Calculated properties

diamond cubic elemental silicon, point defect Re_Si, charge +1, spin 1, about Td symmetry, nucleus: Si with 4 Si at 2.35 to 2.36 Å, 4.54 Å from the atom with the most spin, mean of 12 alike
functional: DD-PBE0 on HSE06 geometries
remark: the isotropic part lacks core polarization
isotropic HFCC of ²⁹Si: 0.91 MHz
²⁹Si dipolar hyperfine coupling T (A∥ = a_iso + 2T): -0.25 MHz